Computed values

crystal & symmetry & system & theory & remark & result \\
\hline
BiCuRb5Sb & R3m & - & DFT (r2SCAN) & - & volume 41 Å³/atom \\
Al3In3NP5 & P3m1 & aluminum-site silicon (site 1 of 3), 1/9 substitution & MS-B86bl & doubtful & substitutional energy 1.3 eV \\
PbZrCa2O6 & R3 & neutral native lead interstitial, cell size N_atoms = 40 & DFT (LDA) & - & theoretical E_gap (HOMO-LUMO) 0.977 eV \\
Y2RhAl4Ge2 & I4/mmm & (101) surface, 8.1 Å film & hybrid DFT (HSE06) & - & work function Φ 4.0 eV \\
(100) Sn4Ir surface & P4/nbm & 9.5 Å thick film & hybrid DFT (HSE06) & doubtful: it includes the strain energy of another functional's geometry & γ_surf 1.0 J/m2 \\
TiRu3P2 & Pmc21 & (110) surface, 9.8 Å film & DFT-PBEsol & - & mean density of states in a window of roughly ±0.2 eV centred on EF 0.600 states/eV per atom \\
Nb6C5N & P-31m & - & PET-OMat-S (machine-learned potential) & - & compression modulus 284 GPa \\
Al3Zr5N & P6_3/mcm & nitrogen-site sulfur, 1/4 substitution & TPSS & doubtful: it includes the strain energy of another functional's geometry & substitutional energy 0.4 eV \\
(11-20) AgCoRu2 surface & P3m1 & 8.1 Å thick film & DFT (r2SCAN) & - & theoretical band-gap energy 0.0 eV \\
In3Pd2Sr2 & C2/m & indium-site tin (4-fold site), 1/12 substitution & vdW-DF2 & doubtful: it includes the strain energy of another functional's geometry & substitutional energy -0.1 eV \\
Co6MnMo & Amm2 & - & PBEsol+DMFT & - & theoretical band-gap energy 0.0 eV \\
K2IrCl2Br4 & C2/m & - & DFT (r2SCAN) & - & theoretical band-gap energy 0.0 eV \\
Cd2CuP2O8 & P-1 & (001) surface, 6.5 Å film & HISS & - & electron affinity χ 3.7 eV \\
CuTi3 & Pm-3n & neutral antisite titanium on the copper sublattice, cell size N_atoms = 32 & r²SCAN+rVV10 & - & mean density of states in a window of roughly ±0.4 eV centred on EF 1.240 states/eV per atom \\
In2Te3 & R-3c & (0001) surface, 10.0 Å film & DFT (LDA) & - & ionization energy 5.6 eV \\
Hf5Nb3CN7 & Pm & - & DFT (r2SCAN) & - & lattice parameter a 5.532 Å; b-axis length 3.180 Å; lattice constant c 10.52 Å \\
(11-20) RhRb2F6 surface & P-3m1 & 5.9 Å thick film & DFT-PBEsol & - & electron affinity χ 5.5 eV \\
Fe6ZrGe6 & P6/mmm & - & PBEsol+DMFT & not the ground state & largest long-lived d-shell local moment in the paramagnetic state 0.989 Bohr magnetons; largest equal-time local magnetic moment of any d shell 1.927 Bohr magnetons \\
Sc2S3 & P-3m1 & 2D slab, number of layers: 1 & r²SCAN+D3(BJ) & - & formation energy per atom -2.2 eV atom⁻¹ \\
(010) Cu2TeSe3 surface & Cc & 5.7 Å thick film & HSE12 & - & ionization energy 5.5 eV \\
In2AgSbTe2 & Cmc2_1 & - & DFT-PBEsol & without LO-TO splitting & highest Γ-point phonon frequency 182 cm-1 \\
CdBr2 & P63mc & - & r²SCAN+D3(BJ) & doubtful & hole conductivity effective mass (directional harmonic mean) 1.328 m_e \\
Sr4PSbI2 & P2/m & - & hybrid DFT (HSE06) & - & volume 38 Å³/atom \\
Au2NiFe & P4mm & nickel-site palladium, 1/8 substitution & DFT-PBEsol & - & mean density of states in a window of roughly ±0.4 eV centred on EF 0.755 states/eV per atom; spin polarisation of the electronic states near the Fermi level -55.92 %; total magnetization of the cell 26.51 Bohr magnetons; maximum spin magnetic moment on a single atom 2.822 Bohr magnetons \\